First-principles data

Compound  Symmetry  Functional  Result
MgLi2Cl4  Cmmm  TM  conduction-band effective mass 0.40 mₑ
ZnMgC2N4  R-3m  LDA  orientationally averaged effective hole mass (harmonic average) 1.275 mₑ